With DFT (r2SCAN), we obtain for PdBi2 [Fm-3m] an intrinsic resistivity at 300 K of 11.5 micro-ohm cm. With at 0 K, r2SCAN, we obtain for Na6 Nb3 O28 P6 Sb1 [#1] a max. clamped EO coefficient rij of 18.68 pm/V, a clamped (n³r)_max of 116.2 pm/V and a maximum clamped n³r/ε (ε along the applied field) of 6.59 pm/V.